{"formula": "Na₂CaI₂Br₂", "sg": "C2/m, monoclinic", "xc": "r2SCAN+rVV10", "mean atoms-in-molecules (AIM) basin volume for Na [Å^3]": 10.1, "mean atoms-in-molecules (AIM) basin volume for Ca [Å^3]": 14.3, "mean atoms-in-molecules (AIM) basin volume for I [Å^3]": 53.7, "mean atoms-in-molecules (AIM) basin volume for Br [Å^3]": 43.5}
{"formula": "CeCo₉Si₄", "sg": "I4/mcm, tetragonal", "xc": "DFT (r2SCAN)", "V/N [Å^3/atom]": 12}
{"formula": "La₂Ni₄AgAs₃", "sg": "P-4m2, tetragonal", "xc": "DFT (r2SCAN)", "average QTAIM charge of La [e]": 1.56, "average QTAIM charge of Ni [e]": -0.15, "average QTAIM charge of Ag [e]": -0.26, "average QTAIM charge of As [e]": -0.75}
{"formula": "Ca2MgMoO6", "sg": "C2/m", "xc": "DFT (r2SCAN)", "first-neighbor distance r(Mo–O) [angstrom]": 1.91, "first-neighbor distance r(Mg–O) [angstrom]": 2.04, "first-neighbor distance r(Ca–O) [angstrom]": 2.31}